Simulation summary

With DFT (r2SCAN), we obtain for the Mo2NiB2(010) surface (Immm) (NSP calculation) a surface energy of 3.19 J/m2.
With r²SCAN+rVV10, we obtain for the (101) surface of RbSrNb2O6 (P4/mmm) a surface energy of 1.43 J/m2.
With r²SCAN+rVV10, we obtain for the BiGaO3(010) surface (Pcca) (remark: about 1.9 eV more on a face of like energy) a semilocal electron affinity of 2.49 eV and a semilocal ionisation energy of 4.88 eV.
With DFT (r2SCAN), we obtain for the ZrTi2Ga5(114) surface (I4/mmm) a work function of 4.35 eV.
Calculations on ilmenite-type MgSnO3 (R-3) with TASK yield a calculated excess of the least direct gap over the band gap in TASK of 0.19 eV.
Calculations on the SrAl2O4(001) surface (C2) with DFT (r2SCAN) (remark: from the mean of two faces 1.6 eV apart) yield a semilocal electron affinity of 1.93 eV and a semilocal ionisation energy of 6.80 eV.
With r²SCAN+rVV10, we obtain for CaTiSb2 (R-3m) an energy of formation of -0.81 eV/atom.
With DFT (r2SCAN), we obtain for the (010) surface of TbMgNi (Cmcm) (remark: on (010), next to Mg) a barrier to splitting gaseous CH4 in r2SCAN of 1.823 eV and a transition-state energy for splitting CH4 in r2SCAN of 1.82 eV.
Calculations on ordered Ge0.75Si0.25 (P-4m2) with hybrid DFT (HSE06) yield an energy of formation of 0.01 eV/atom.
Calculations on the (013) surface of Pt2Mo-type MoNi2 (Immm) (slab: large) with RPBE yield an adsorption energy of H by RPBE of -0.71 eV, an adsorption energy of S by RPBE of -2.481 eV and an adsorption energy of H less that of S by RPBE of 1.78 eV.
Calculations on TaW2B4 (Immm) with DFT (r2SCAN) yield an energy of formation of -0.51 eV/atom.
With r²SCAN, against HSE06's band edges, we obtain for interstitial Mg in M-YTaO4 (C2/c) a defect's deepest level, from the nearer band edge of 1.21 eV.